r2SCAN+D3(BJ) gives HfZrPtS3Se3 in Cm a hole mass (harmonic mean over directions) of 0.528 m_e and a median energy of the optical transitions of 3.381 eV.
r²SCAN gives V2MoIr9 in P4/mmm a bulk modulus of 352 GPa.